With DFT-HSE06, we obtain for HfPdNiCu (Pmmm) a calculated band gap E_g of 0.00 eV. Calculations on SrPbCu2Sb2 (P-3m1) with MN12-SX yield a N(E) within ~0.2 eV of E_F of 0.074 states/eV per atom. With rVV10, we obtain for HfZr3Se6Te2 (P3m1) (+1.5% biaxial strain in the (0001) plane) a N(E) within ~0.4 eV of E_F of 0.254 states/eV per atom, an E(ε) − E(0) of 4.199 meV atom⁻¹ and an average in-plane stress (tensile positive) of 1.577 GPa. Calculations on NiRhF6 (R-3) (biaxial ε_∥ = +1.2%, (0001) plane) with DFT (LDA) yield a net magnetic moment μ of 0.33 μ_B/atom. With DFT-r2SCAN, we obtain for CuAl (P42/mmc) a ρ(300 K) of 6.7 μΩ cm. In the lab, CuAl (C2/m) shows a resistivity of 11.4 μΩ cm. With DFT-r2SCAN, we obtain for InAl3GaPAs4 (Cm) (remark: doubtful) an effective mass of electrons of 0.34 m_e. With GFN1-xTB (tight binding), we obtain for Al4NAs3 (Amm2) (biaxial ε_∥ = +3%, (010) plane) (remark: doubtful: it relaxed to a cell whose proportions differ from the given one's by over 8%) a mean atomic volume of 19.0 Å³/atom. With PBEsol+DMFT, we obtain for TaRuAl (I4mm) (at the lattice parameters of MoRuAl) a highest long-lived on-site d-electron moment in the paramagnetic (PM) phase of 0.033 μ_B, a largest instantaneous d-shell moment m_inst of 1.434 μ_B and a quasiparticle mass enhancement of 1.040. Calculations on Ag4Li2InGa (P4/mmm) with DFT-PBEsol yield a lowest zone-centre optic mode frequency (negative when imaginary) of 49.35 cm-1. Calculations on Sr2CuO2I (R-3m) with optB88-vdW yield an effective mass of electrons of 0.56 m_e. With DFT-PBEsol, we obtain for SbInSe3 (P21/m) an effective mass of electrons of 0.17 m_e. With DFT-PBEsol, we obtain for Ag2BaGeCl6 (R3) a mean atomic volume of 26.4 Å³/atom.